We ran DFT-LDA on Au8Sn2SiGeSb4 in C2/m (remark: doubtful: it includes the strain energy of another functional's geometry) and found that its formation energy is 0.0 eV/atom.

When SrPtAl2Si in Fmm2 is calculated with DFT (r2SCAN), the lattice constant a is 5.982 Å, the lattice constant b is 5.983 Å, the lattice constant c is 10.96 Å, the density is 6.173 g/cm³, the mean distance to the nearest neighbour is 2.635 Å and the mean distance from Al to its 8 nearest neighbours is 2.791 Å.

We ran r2SCAN-L on Be2SeTe in I-42d and found that its hole mass (harmonic mean over directions) is 0.442 m_e.

We ran hybrid DFT (HSE06) on UIr2Si2(100) in P4/nmm (6.1 Å film) (remark: not the ground state; doubtful: it includes the strain energy of another functional's geometry) and found that its surface energy is 2.1 J/m2.

When CsTaSBr4(100) in C2 (5.6 Å film) is calculated with DFT (r2SCAN) (remark: doubtful: it includes the strain energy of another functional's geometry), the surface energy is 0.0 J/m2.

We ran DFT (r2SCAN) on SrRhO6I(11-20) in P312 (10.4 Å film) and found that its ionization potential is 5.8 eV.

We ran DFT (r2SCAN) on the (001) surface of Nb2W in I4/mmm (4.9 Å film) and found that its surface energy is 2.6 J/m2.

We ran rVV10 on sudovikovite (platinum diselenide) and found that its lattice constant a is 3.824 Å and its lattice constant c is 5.167 Å. As measured, PtSe2 (P-3m1) has a = 3.72, c = 5.06 Å (CdI2 type (C6)).

We ran DFT-LDA on Ag6Al(11-20) in R-3 (7.6 Å film) and found that its work function is 4.3 eV.

When a neutral oxygen vacancy (next to 2 Al) in Sr3TiAl2O9 in P-3m1 (45-atom cell, from the pure elements) is calculated with DFT (r2SCAN), the formation energy is -0.3 eV.

We ran DFT (r2SCAN) on Pu2Rh2In(100) in P4/mbm (11.1 Å film) and found that its density of states within about 0.2 eV of the Fermi level is 1.213 states/eV per atom, its spin polarisation near the Fermi level is 58.69 % and its largest spin moment on one atom is 4.891 μB.

We ran MS-PBEl on cadmium on the copper site (site 3 of 3) in Cu5Si2S7 in P1 (1 in 10) (remark: doubtful: it includes the strain energy of another functional's geometry) and found that its substitution energy is -0.5 eV.

When a neutral vanadium vacancy in Sr3VN3 in Cmcm (28-atom cell, from the pure elements) is calculated with hybrid DFT (HSE06), the formation energy is 7.9 eV.

When a neutral lanthanum vacancy in LaTa2Ir2 in I4/mmm (25-atom cell, from the pure elements) is calculated with r2SCAN+SOC (remark: doubtful: it includes the strain energy of another functional's geometry), the formation energy is 4.3 eV.

When a (001)-oriented film of CsLiPbSe2 (about 10 Å thick (on the ordered crystal's own axes)) is calculated with hybrid DFT (HSE06), the ionization potential is 4.1 eV.

We ran DFT (r2SCAN) on niobium on the gallium site in V2GaC in P63/mmc (1 in 8) and found that its lattice constant a is 2.906 Å, its lattice constant c is 12.98 Å, its mean distance from the doped site to its 12 nearest neighbours is 2.833 Å and its change in volume per atom is 0.833 %.

When a (11-20)-oriented film of Y2CF2 (about 7 Å thick (on the ordered crystal's own axes)) is calculated with DFT (PBEsol), the lattice constant a is 6.281 Å, the lattice constant b is 6.328 Å, the mean distance to the nearest neighbour is 2.254 Å and the height between the outermost atoms is 5.529 Å.

We ran GLLB-SC on LiZnCl3 in Cmc21 and found that its electron effective mass is 0.55 m_e.

We ran revTPSS on SnGeTe2 in C2 and found that its calculated gap between filled and empty levels is 0.104 eV.

We ran hybrid DFT (HSE06) on V8W(101) in I4/mmm (8.5 Å film) and found that its density of states within about 0.2 eV of the Fermi level is 0.924 states/eV per atom.

When NbNiSn(110) in F-43m (10.5 Å film) is calculated with DFT-LDA, the density of states within about 0.2 eV of the Fermi level is 0.511 states/eV per atom.

We ran HISS on InAl2P3(010) in Cc (5.9 Å film) and found that its electron affinity is 4.6 eV.

We ran DFT (PBEsol) on Ti2NbAl3 in Cmmm and found that its density of states within about 0.4 eV of the Fermi level is 0.698 states/eV per atom.

When CeRu2P2 in I4/mmm is calculated with DFT (PBEsol), the density of states within about 0.2 eV of the Fermi level is 0.902 states/eV per atom.